Calculated properties

AgBiO3 [Cmmm] / r²SCAN / per-atom electron population of the occupied Ag(4d) states: 9.4 / barycentre of the filled part of the Ag 4d band referenced to the Fermi energy: -3.75 eV / per-atom electron population of the occupied Bi(6s) states: 1.5 / barycentre of the filled part of the Bi 6s band referenced to the Fermi energy: -9.29 eV / per-atom electron population of the occupied Bi(6p) states: 1.2 / barycentre of the filled part of the Bi 6p band referenced to the Fermi energy: -4.94 eV
orthorhombic Dy2Ni3B6 [Cmmm, no. 65] / r²SCAN / plasma energy: 3.31 eV / RMS Fermi velocity: 3.78 ×10⁵ m/s / interconnect figure of merit ρλ: 18.6 ×10⁻¹⁶ Ω m² / minimum plasma frequency: 2.76 eV / maximum Drude plasma frequency: 3.60 eV / ρλ product along the best axis: 16.0 ×10⁻¹⁶ Ω m²
monoclinic Sn3S4 [C2/m, no. 12] / r²SCAN+rVV10 / second-order elastic constant C46: -6.8 GPa
SrTh(BO3)2 [R-3] / r²SCAN / mean Bader basin volume V_Bader of Sr: 17.3 Å³ / mean Bader basin volume V_Bader of Th: 18.2 Å³ / mean Bader basin volume V_Bader of B: 1.7 Å³ / mean Bader basin volume V_Bader of O: 16.6 Å³